| Compound | Space group | System | Functional | Remark | Result |
|---|---|---|---|---|---|
| SiO<sub>2</sub> film on Si<sub>3</sub>N<sub>4</sub> | - | added Br atom (bonded to 1 Si at 2.20 Å; 3.1 Å into the amorphous Si3N4 from the interface) at a Si dangling bond (backed by three N) with added Br (charge 0; 2.6 Å into the amorphous Si3N4 from the interface) in a stack | HSE06 ΔSCF | atoms' shifts narrowly missed their lab check; one small model of the interface | core-level Br 3d5/2 binding energy (from the valence band maximum of amorphous Si3N4, calibrated to one measured line) 68.27 eV |
| amorphous In-Ga oxide (In:Ga = 3:1) | - | 12 non-hydroxyl O atoms (those within 4 Å of the defect) at interstitial H (charge -1; as a hydroxyl; nearest metals In at 2.5 Å, In at 2.6 Å, In at 2.8 Å, In at 3.0 Å and In at 3.3 Å) | DFT (r2SCAN) | not checked against measurements; a learned potential made the glass; it may ionize in a larger cell; metals trap two of the electrons, and in HSE06 such forms are almost never as stable as charge +1; without the cell's charged background, about 0.2 eV higher per unit of positive charge | mean initial-state O 1s binding-energy shift (relative to the same atoms without the defect) -0.01 eV |
| α-quartz germanium(IV) oxide | P3<sub>1</sub>21 | O vacancy defect (VO), M<sub>tot</sub> = 0 μ_B at q = +2, M<sub>tot</sub> = 1 μ_B at q = +1 | HISS | one charge is never the lowest (negative U); an unsure charge correction | mass-weighted displacement ΔQ between the charge states (+2/+1) 12.52 amu^½ Å; largest displacement of an atom between the charge states (+2/+1) 1.26 Å |
| TiAlN2 | I41/amd | Ir migration by the vacancy mechanism, an ordered alloy, on N's site, paired with a vacancy of N | PBEsol on r2SCAN geometries | the same calculation in r2SCAN missed its lab check | activation energy of diffusion at a fixed vacancy concentration 2.37 eV |
| nickel monosilicide (NiSi) | Pnma | random distribution of W on the Ni sublattice, c = 6.2/100 per lattice site, or 12% relative to Ni sites only | r2SCAN on PBEsol geometries | a cell changed shape, which a film might not allow | density of states at the Fermi level 0.31 states/(eV atom) |
| gallium(III) antimonide (GaSb) | F-43m | Sb primary knock-on atom (PKA), 144-atom simulation box at 0 K, 4 bonded Ga neighbours, knock-on along [-0.2 -1 -0.57] at 29° to the direction towards one of them, Ga atom 2.3 Å forward along the recoil axis and 1.3 Å off it | r2SCAN molecular dynamics | - | greatest kinetic energy of any other atom (after a recoil of 6.91 eV) 2.5 eV; greatest kinetic energy of any other atom (after a recoil of 8.29 eV) 3.0 eV; greatest kinetic energy of any other atom (after a recoil of 9.95 eV) 3.5 eV; greatest kinetic energy of any other atom (after a recoil of 11.9 eV) 4.2 eV; greatest kinetic energy of any other atom (after a recoil of 13.1 eV) 4.6 eV; greatest kinetic energy of any other atom (after a recoil of 14.3 eV) 4.9 eV |
| gaseous PF2Br | - | name: bromodifluorophosphine | binary-encounter-Bethe (BEB) theory on G0W0 levels//ωB97X-D3(BJ) | not checked against measurements | electron-impact ionization rate coefficient (Maxwellian electrons, kT = 2 eV) 1.6e-16 m³/s; electron-impact ionization rate coefficient (Maxwellian electrons, kT = 3 eV) 1.5e-15 m³/s; electron-impact ionization rate coefficient (Maxwellian electrons, kT = 5 eV) 1e-14 m³/s; electron-impact ionization rate coefficient (Maxwellian electrons, kT = 10 eV) 5.7e-14 m³/s |
| a-InGaO (In:Ga = 1:1) | - | Ga atom (bonded to 4 O; 3.97 Å from the defect) at interstitial H (charge -1; as H on metal; nearest metals Ga at 1.5 Å, In at 2.0 Å, In at 2.8 Å, Ga at 3.1 Å and In at 3.5 Å) | HSE06 on r2SCAN geometries | such values missed their lab check; a learned potential made the glass; usually not the lowest form at this charge | quadrupole coupling C_Q of ⁷¹Ga 26.6 MHz |
| the gas-phase protolysis CoCl2 + (CH3)3CNH2 → Co((CH3)3CNH)Cl + HCl | - | - | collision-limit rate theory on PBE0-D3(BJ)//ωB97X-D3(BJ) | the same calculation in ωB97M-V missed its lab check on rates; no saddle was found, and the real rate may be far lower; the pair may be trapped as a complex | log10 of an upper bound on the rate constant in cm³ molecule⁻¹ s⁻¹ (100 °C, high-pressure limit) -20.1; log10 of an upper bound on the rate constant in cm³ molecule⁻¹ s⁻¹ (200 °C, high-pressure limit) -17.9; log10 of an upper bound on the rate constant in cm³ molecule⁻¹ s⁻¹ (300 °C, high-pressure limit) -16.4; log10 of an upper bound on the rate constant in cm³ molecule⁻¹ s⁻¹ (400 °C, high-pressure limit) -15.4 |
| unterminated amorphous HfO<sub>2</sub> | - | recoil ejection of O from the surface, O knocked outward at 0° to the surface normal, starting 1.21 Å below the highest atom, 3 O-Hf bonds to the substrate, 1.19 nm² supercell at 0 K | DFT (r2SCAN) | a learned potential made the glass | mean length of its O-Hf bonds to the surface (before the kick) 2.19 Å; Bader charge of the kicked O (before the kick) -1.28 e; mean Bader charge of the Hf bonded to it (before the kick) 2.60 e |
| 4H-carborundum | - | substitutional S on the Si site (SSi), 4H polytype, charge +2, C3v symmetry, local vibrational mode: the highest of 3, mostly of atoms other than the defect's S, in a phonon gap | DFT (r2SCAN) | its lab check passed, but had no case like this | harmonic wavenumber 695 cm-1; harmonic wavenumber (¹³C in place of ¹²C at a C 1.80 Å from the defect's S) 691 cm-1 |
| oxygen vacancy near the a-La<sub>2</sub>O<sub>3</sub>/a-SiO<sub>2</sub> interface | - | 0.5 Å from interface 1 in a-La<sub>2</sub>O<sub>3</sub>, coordinated by 2 La and 1 Si, E<sub>F</sub> at the a-La<sub>2</sub>O<sub>3</sub> VBM, chemical potential referenced to O<sub>2</sub> molecules | DFT (r2SCAN) | one site in one model; not checked against measurements | formation energy (charge 0) 5.68 eV |
| complex of Nb(C<sub>2</sub>H<sub>5</sub>)(CH<sub>3</sub>)<sub>3</sub>Cl with Zn(C<sub>2</sub>H<sub>5</sub>)Cl formed when Nb(CH<sub>3</sub>)<sub>3</sub>Cl<sub>2</sub> and Zn(C<sub>2</sub>H<sub>5</sub>)<sub>2</sub> exchange ligands in the gas phase | - | singlet state | PBE0-D3(BJ)//ωB97X-D3(BJ) | not checked against measurements | enthalpy at 298 K relative to the separated reactants -27.9 kJ/mol |
| a-InGaO (In:Ga = 1:2) | - | In atom (bonded to 6 O; 3.59 Å from the defect) at an O vacancy holding one H (charge +1; as H on metal; the missing O was bonded to 1 In and 2 Ga; nearest metals Ga at 1.8 Å, Ga at 1.9 Å, In at 2.1 Å, Ga at 3.0 Å and Ga at 3.3 Å) | HSE06 on r2SCAN geometries | such values missed their lab check, which had only other elements; a learned potential made the glass | quadrupole coupling C_Q of ¹¹⁵In -230 MHz |
| single F adatom on bare rutile TiO2(110) | - | - | r2SCAN+rVV10 | not checked against measurements; may depend on the cell and k-mesh; depends on the slab's thickness | adsorption energy from the free atom (negative if bound) -2.516 eV |
| hexagonal lanthanum sesquioxide | - | substitutional Cr on the La site (CrLa), charge +1, spin 1, about C3v symmetry, nucleus: La with 7 O at 2.33 to 2.69 Å, 3.38 Å from the atom with the most spin, mean of 3 alike | PBEsol on HSE06 geometries | hardly checked against measurements for such a metal; the isotropic part lacks core polarization | isotropic ¹³⁹La hyperfine coupling a 25.1 MHz; axial ¹³⁹La hyperfine coupling b (A∥ = a + 2b) 1.66 MHz |
| amorphous In-Ga-Zn oxide (In:Ga:Zn = 3:1:2) | - | Zn atom (bonded to 4 O; 3.19 Å from the defect) at interstitial H (charge -1; as H on metal; nearest metals Ga at 1.7 Å, In at 1.9 Å, In at 2.3 Å, Zn at 3.2 Å and Ga at 3.5 Å) | LAK on r2SCAN geometries | such values missed their lab check; a learned potential made the glass; usually not the lowest form at this charge | quadrupole coupling C_Q of ⁶⁷Zn 17.0 MHz |
| iridium(IV) oxide (IrO<sub>2</sub>) | P4<sub>2</sub>/mnm | substitutional Li on the Ir site (LiIr) | optB86b-vdW on r2SCAN geometries | not checked against measurements | solution energy (against bulk Li and bulk Ir) -1.67 eV |
| wurtzite AlN | P63mc | Tc on Al's site, charge +2, spin 1, about C3v symmetry, nucleus: Al with 4 N at 1.86 to 1.97 Å, 3.07 Å from the atom with the most spin, mean of 3 alike | PBEsol on HSE06 geometries | - | quadrupole coupling eQVzz/h of ²⁷Al 10.3 MHz; net spin on the atom (in its Voronoi cell) 0.012 electrons |
| H<sub>2</sub> at Ni-terminated Ni<sub>2</sub>Si(100) (δ phase, b < a < c axis convention) precovered by 13.4 Si per nm² | - | periodic surface cell of 1.05 square nanometres | r2SCAN+rVV10//rev-vdW-DF2 | the same calculation in rev-vdW-DF2 missed its lab check on clean surfaces; it binds differently on the clean surface | change in adsorption energy from the clean surface (positive if weaker) 0.65 eV |
| the transition state of the gas-phase protolysis MoO2Cl2 + CH3SH → MoO2(CH3S)Cl + HCl | - | singlet path | ωB97X-D3(BJ) | - | H-Cl distance (forming bond) 1.44 Å; H-Cl Mayer bond order (forming bond) 0.61 |
| reaction H2O* + O* → 2 OH* on Si-terminated TaSi2(10-12) precovered with 11.8 O per nm² | - | periodic surface cell of 1.53 square nanometres | rev-vdW-DF2 | this method missed its lab check on clean surfaces' barriers; the surface itself rearranges; the layer rearranges into a lower form than its reference; the layer has a lower arrangement that the search missed; the barrier may be too low, as DFT didn't follow the whole path | activation barrier from the separately adsorbed reactants 0.49 eV; reverse activation barrier from the separately adsorbed products 2.36 eV |
| gas-phase dissociation ScCp2(SH)⁻ → ScCp(SH) + Cp⁻ | - | - | ωB97M-V//ωB97X-D3(BJ) | not checked against measurements | dissociation energy at 0 K 3.13 eV |
| interstitial H near the SiO<sub>2</sub>/Si(110) interface | - | 0.3 Å into the Si from interface 1, bonded to 1 Si when charged +1 and to 1 Si when charged -1, Fermi level set to the Si valence-band maximum, relative to H<sub>2</sub> molecules | DFT (r2SCAN) | one site in one model; its rebonding leaves an atom further out short of a bond; not checked against measurements | formation energy (charge 0) 1.40 eV |